hydroxylated wurtzite ZnO(0001), with 5.6 bridging OH per nm², Cl atom (bonded to Cl) of intact adsorbed Cl2, coverage 0.92 per nm² / PBEsol ΔSCF on r2SCAN+rVV10 geometries (remark: its lab check passed, but had no case like this; the slab has an unscreened polarization field; partly dissociated, with a bond stretched by over 18%; the slab's own field lowers the top's lines by roughly 0.2 eV against the substrate's; at best metastable, as a reacted form is lower; a bond of the surface opens; less sure, as electrons probably drifted into a level that the hole pulls down) / Cl 2p3/2 binding energy (referenced to the vacuum level of the adsorbate-free surface, calibrated to one measured line) 201.94 eV